DFT results

| Compound | Space group | System | Method | Surface energy [J/m2] |
|---|---|---|---|---|
| (100)-oriented Ge2 Ni1 Pd1 surface | Pmn2_1, No. 31 | film 5.3 angstroms in thickness | PBE | 1.1 |